formula; symmetry; case; functional; net moment [μB/atom]
F4KSm; Pnma, No. 62; (001) face, 15.3 Å thin film; HSEsol; 0.83
CeCuLaO4; Cmcm, No. 63; -; DFT (PBEsol); 0.07
Bi2Eu3F4S4; I4/mmm, No. 139; two-dimensional (2D) nanosheet, 1-layer-thick film; r2SCAN+D3(BJ); 1.59
InPt5; -; thin (010)-oriented layer, approx. thickness 12 Å, Ni instead of the outermost Pt; HISS; 0.35